First-principles data

crystal  symmetry  system  theory  calculated band gap [eV]  measured
Na2HgSiS3Se  No. 8  -  HSE  2.1  -
Ru3Pt  No. 221  -  HSE  0.0  -
Ti4NiAu  No. 123  -  HSE  0.0  -
zinc oxide  No. 156  (0001)-plane biaxial strain: +2.4%  QSGW  3.7  unstrained ZnO (hexagonal): band gap 3.2 eV (300 K, direct)
TiAlN2  No. 123  -  PBEsol+DMFT  0.0  -
OsPSb  No. 31  -  B1WC  1.1  -
Ta3MoN4  P-6m2  -  PBEsol+DMFT  0.0  -
Hf2Zr2CN3  No. 25  lattice fixed to that of Hf2Ti2CN3  OFR2  0.0  -